First-principles data

* hexagonal Sc₂Zn₂CP₂ (P-6m2), under biaxial strain of -2.4% in the (0001) plane: PET-MAD-S 1.6 (machine-learned potential) energy relative to the unstrained cell 14.20 meV/atom, mean in-plane stress, positive in tension -5.880 GPa
* tetragonal RbCuTiN₂ (P-4m2), under biaxial strain of +0.8% in the (110) plane: PBEsol energy relative to the unstrained cell 1.096 meV/atom, mean in-plane stress, positive in tension 1.449 GPa
* monoclinic YScN₂ (C2/m), under uniaxial strain of +0.8% in the [100] direction: SevenNet-0 (machine-learned potential) energy relative to the unstrained cell 0.689 meV/atom, uniaxial stress, positive in tension 2.099 GPa
* Al2NP (R3m), -1.5% biaxial strain in the (0001) plane: revPBE energy relative to the unstrained cell 4.910 meV/atom, mean in-plane stress, positive in tension -3.266 GPa
* In8Te3Se3S2 (Pm), +2% biaxial strain in the (001) plane: PBE+D3(BJ) energy relative to the unstrained cell 4.633 meV/atom, mean in-plane stress, positive in tension 1.171 GPa
* HfZr2O6 (C2), -1.2% uniaxial strain along [100]: PBE energy relative to the unstrained cell 0.426 meV/atom, uniaxial stress, positive in tension -0.453 GPa
* ferroelectric LiTaO₃, [11-20] axis strained by +1%, remaining dimensions unchanged: CHGNet 0.3.0 (machine-learned potential) energy relative to the unstrained cell 0.613 meV/atom, uniaxial stress, positive in tension 1.774 GPa
* Pb4Te3Se (Pm-3m), +2% uniaxial strain along [110], other dimensions held: PET-MAD-S 1.6 (machine-learned potential) energy relative to the unstrained cell 2.622 meV/atom, uniaxial stress, positive in tension 1.234 GPa
* In2Ga4ScAlSe12 (P1), +0.75% biaxial strain in the (010) plane: PBE (remark: doubtful: it includes the strain energy of another functional's geometry) energy relative to the unstrained cell -2.088 meV/atom
* YCI, nanosheet, uniaxial Δa/a_0 = +3% at fixed transverse dimensions, with a the shortest lattice vector: MACE-MPA-0 (machine-learned potential) energy relative to the unstrained cell 5.891 meV/atom, uniaxial stress, positive in tension 2.544 N/m
* rhombohedral Li₂HCl (R-3m), under uniaxial strain of +3% in the [1-100] direction: PBEsol energy relative to the unstrained cell 1.514 meV/atom, uniaxial stress, positive in tension 1.196 GPa
* B2 AlRu (Pm-3m), under uniaxial strain of -1% in the [111] direction: SevenNet-l3i5 (machine-learned potential) energy relative to the unstrained cell 0.639 meV/atom, uniaxial stress, positive in tension -1.552 GPa
* Zr3Ta3Ga4 (Amm2), +1.6% biaxial strain in the (001) plane, other dimensions held: PET-OMat-S (machine-learned potential) energy relative to the unstrained cell 8.970 meV/atom, mean in-plane stress, positive in tension 4.723 GPa
* orthorhombic WMo₂ (Fmmm), under uniaxial strain of -2% in the [010] direction: MACE-MPA-0 (machine-learned potential) energy relative to the unstrained cell 6.541 meV/atom, uniaxial stress, positive in tension -6.680 GPa
* tetragonal Ba₄BiSb (I4mm), under biaxial strain of -2% in the (001) plane: PET-OMat-S (machine-learned potential) energy relative to the unstrained cell 4.570 meV/atom, mean in-plane stress, positive in tension -0.858 GPa
* w-BN, under uniaxial strain of -3% in the [11-20] direction: PET-OMAD-S (machine-learned potential) energy relative to the unstrained cell 14.73 meV/atom, uniaxial stress, positive in tension -27.42 GPa
* In4PAs2Sb (R3m), -1.5% biaxial strain in the (0001) plane: PET-OMat-S (machine-learned potential) energy relative to the unstrained cell 4.033 meV/atom, mean in-plane stress, positive in tension -1.451 GPa
* monoclinic TiWAl₆ (C2/m), under uniaxial strain of -1.5% in the [010] direction: EAM (force field) energy relative to the unstrained cell 0.582 meV/atom, uniaxial stress, positive in tension -0.753 GPa
* monoclinic SnGeSTe (Cm), under uniaxial strain of -3% in the [010] direction: PBEsol (remark: doubtful: this method may have relaxed the cell to another structure than the given one) energy relative to the unstrained cell 4.676 meV/atom, uniaxial stress, positive in tension -1.893 GPa
* Ruddlesden-Popper Ba₂SnO₄ (I4/mmm), biaxially strained by +3% in the (110) plane, cell otherwise fixed: MACE-MPA-0 (machine-learned potential) energy relative to the unstrained cell 20.10 meV/atom, mean in-plane stress, positive in tension 5.620 GPa
* monoclinic ScIn₂AlO₆ (Cm), under uniaxial strain of -0.5% in the [100] direction: MACE-MPA-0 (machine-learned potential) energy relative to the unstrained cell 0.117 meV/atom, uniaxial stress, positive in tension -0.580 GPa
* h-ScN, [0001] axis strained by -3%, remaining dimensions unchanged: PBEsol0 (remark: doubtful: it includes the strain energy of another functional's geometry) energy relative to the unstrained cell 13.26 meV/atom
* monoclinic AlGaB₄N₆ (Pm), under biaxial strain of -2% in the (001) plane: r2SCAN energy relative to the unstrained cell 13.52 meV/atom, mean in-plane stress, positive in tension -14.49 GPa
* Sc4InN5 (R-3m), +2% biaxial strain in the (0001) plane: MACE-MPA-0 (machine-learned potential) energy relative to the unstrained cell 12.85 meV/atom, mean in-plane stress, positive in tension 8.462 GPa